DFT results

## amorphous InGaZnO_x (In/Ga/Zn molar ratio 2/1/1), O atom (neighbours Ga at 1.82 Å (which has 4 O), In at 2.25 Å (6 O), In at 2.31 Å (6 O), In at 2.39 Å (6 O); 2.19 Å from the defect) at an O vacancy (charge +2; the missing O was bonded to 2 In and 1 Ga; nearest metals In at 2.0 Å, In at 2.3 Å, Ga at 2.5 Å, In at 3.1 Å and In at 3.4 Å)
LAK with a full core hole on r²SCAN geometries results
remark: such values missed their lab check; a learned potential made the glass; includes a lasting rearrangement of the glass
ΔE_onset (O K-edge XAS, relative to the same atom without the defect): -0.02 eV
O K-edge XANES centroid shift (same atom, with defect minus without): -0.49 eV

## amorphous In-Ga-Zn oxide (In:Ga:Zn = 3:1:2), In atom (bonded to 5 O; to 6 O without the defect; 2.65 Å from the defect) at interstitial H (charge +1; as a hydroxyl; nearest metals Ga at 2.3 Å, In at 2.7 Å, In at 2.7 Å, In at 2.9 Å and In at 2.9 Å)
LAK on r²SCAN geometries results
remark: such values missed their lab check, which had only other elements; a learned potential made the glass; includes a lasting rearrangement of the glass
¹¹⁵In NQCC (C_Q): 287 MHz